Calculated properties

transition-state theory on ωB97M-V//r²SCAN+rVV10 gives bis(ethylcyclopentadienyl)ruthenium adsorbed on a full inhibitor layer of tris(dimethylamino)(methyl)silane (bound by SiMe(NMe2)3 + H* → SiC5H15N2* + C2H7N; 0.7 per nm²) on methylated amorphous SiO2 (a model of SiOCH), with 2.8 Si-CH3 and 1.4 OH per nm² (1.45 nm² cell, gas at 10 Pa) (remark: not checked against measurements; one patch of a glass that a learned potential made; the slab may have a lower form; with estimated vibrations) a log10 of the equilibrium fractional coverage by the intact molecule at 250 °C, ignoring reactions of -7.4.